crystal & case & functional & remark & result \\
\hline
α-cristobalite SiO2(101) with 4.9 single silanols per nm² & reaction O-SiH3* + AcOH → O-SiH2(OAc)* + H2 (co-reactant's ligand exchange; following O-H* + SiH3(NiPr2) → O-SiH3* + HNiPr2; the grafted Si is bonded to one O of the surface), 1.63 nm² cell & transition-state theory on HSE06-D3(BJ)//r2SCAN+rVV10 & r2SCAN+rVV10 missed its lab check on barriers & log10(r/s⁻¹) per free site from the gas at 1 Torr and 100 °C -4.8; log10(r/s⁻¹) per free site from the gas at 1 Torr and 200 °C -3.9; log10(r/s⁻¹) per free site from the gas at 1 Torr and 300 °C -3.3; log10(r/s⁻¹) per free site from the gas at 1 Torr and 400 °C -2.9; log10 surface reaction rate constant (s⁻¹, from the adsorbed state, 100 °C) -3.6; log10 surface reaction rate constant (s⁻¹, from the adsorbed state, 200 °C) -0.4 \\
amorphous Si3N4 with 4.3 F and 4.3 NH per nm² & etch step (*N)2(*NH)SiF + HF(g) → (*N)2SiF2···*NH2 (HF adding across the Si-N back bond (to *NH)), at the Si that starts bonded to F at 1.59, N at 1.69, N at 1.80 and N at 1.84 Å, 1.16 nm² cell & transition-state theory on r2SCAN+rVV10 & this method missed its lab check on barriers; its edge-sharing tetrahedra may be unusually reactive; one patch of a glass that a learned potential made; one site of one small amorphous model; the surface is metastable, as it has a lower form & log10(r/s⁻¹) for barrier crossing per vacant site from the gas at 1 Torr and 25 °C -17.4; log10(r/s⁻¹) for barrier crossing per vacant site from the gas at 1 Torr and 250 °C -8.9; log10(r/s⁻¹) for barrier crossing per vacant site from the gas at 1 Torr and 600 °C -4.4; log10 of the elementary-step rate constant in s⁻¹ from the adsorbed state at T = 25 °C -15.5; log10 of the elementary-step rate constant in s⁻¹ from the adsorbed state at T = 250 °C -3.8; log10 of the elementary-step rate constant in s⁻¹ from the adsorbed state at T = 600 °C 2.5 \\
Ge(110), with one H on each top Ge atom & etch step (*Ge)(*GeH)2GeBr + HF(g) → (*Ge)(*GeH)GeBrF + *GeH2 (HF breaking the Ge-Ge chain bond), 1.36 nm² cell & transition-state theory on HSE06-D3(BJ)//r2SCAN+rVV10 with a ωB97M-V cluster correction & r2SCAN+rVV10 missed its lab check on barriers & log10(r/s⁻¹) for barrier crossing per vacant site from the gas at 1 Torr and 25 °C -37.0; log10(r/s⁻¹) for barrier crossing per vacant site from the gas at 1 Torr and 250 °C -19.7; log10(r/s⁻¹) for barrier crossing per vacant site from the gas at 1 Torr and 600 °C -10.4; log10 of the elementary-step rate constant in s⁻¹ from the adsorbed state at T = 25 °C -31.6; log10 of the elementary-step rate constant in s⁻¹ from the adsorbed state at T = 250 °C -12.8 \\
Si(100)(2×1) with two H atoms per dimer (one on each Si) & etch step H2O2(g) → H2O (near the surface, with no covalent bond to it) + O (on the site's neighbour Si and a further Si), with the surface's Si-Si and P-Si parted (the first reaction of H2O2 near the Si-Si back bond of (*Si)2(*SiH)SiH; doped with P; P in place of a subsurface Si, two bonds from the site), 1.18 nm² surface cell & transition-state theory on r2SCAN+rVV10 & this method missed its lab check on barriers; a state is metallic, and so sensitive to the k-mesh; another bond may react more easily; for very heavy doping, and the dopant's effect is uncertain by about 0.1 eV & log10(r/s⁻¹) for barrier crossing per vacant site from the gas at 1 Torr and 25 °C 4.9; log10(r/s⁻¹) for barrier crossing per vacant site from the gas at 1 Torr and 250 °C 4.4; log10(r/s⁻¹) for barrier crossing per vacant site from the gas at 1 Torr and 600 °C 4.4; log10 of the elementary-step rate constant in s⁻¹ from the adsorbed state at T = 25 °C 10.3; log10 of the elementary-step rate constant in s⁻¹ from the adsorbed state at T = 250 °C 11.7 \\